We ran r²SCAN with HSE06 band edges on Cr on AlP (110) (remark: this method failed a lab check: a barrier's change between two contacts on one III–V crystal; this method failed a lab check: a barrier's change between two nitrides or other such compounds on Si or Ge) and found that its electron barrier is 0.27 eV and its hole barrier is 1.99 eV.

When indium replacing silicon at the interface between NiSi(212) and Si(001) (at a coverage of 1.69 × 10¹⁴ atoms cm⁻²) is calculated with HSE06 (remark: an idealized interface; the same calculation in r2SCAN failed its lab check), the shift of the electron barrier (doped less clean) is -0.03 eV.

We ran dielectric-dependent PBE0 on the interface between amorphous Nb<sub>2</sub>O<sub>5</sub> and 4H-SiC (remark: a learned potential made the glass) and found that its calculated insulator gap is 5.268 eV.

When a TiSi (210)/LiOH (001) junction is calculated with r²SCAN+rVV10, the shortest distance across is 2.05 Å and the interface dipole is 3.02 eV.

When a BaPd (010)/BiCuS<sub>2</sub> (001) junction is calculated with r²SCAN+rVV10 (remark: this method failed a lab check: work of separation), the work of separation is 1.45 J/m².

When a Zn (0001)/NiF<sub>2</sub> (110) junction is calculated with r²SCAN+rVV10, the shortest distance across is 2.16 Å and the interface dipole is -1.19 eV.

We ran r²SCAN+rVV10 on a KPrO<sub>2</sub> (0001)/ZrS<sub>2</sub> (0001) junction and found that its work of separation is 0.46 J/m², its shortest distance across is 3.31 Å and its interface dipole is -3.48 eV.

When the Ir (111)/Sn-terminated orthorhombic perovskite-structured CaSnO<sub>3</sub> (010) interface is calculated with r²SCAN+rVV10 (remark: this method failed a lab check: a work of adhesion's change between two substrates), the work of separation is 2.24 J/m², the work of adhesion (at most twice the metal's surface energy) is 2.24 J/m² and the contact angle is 103 degrees.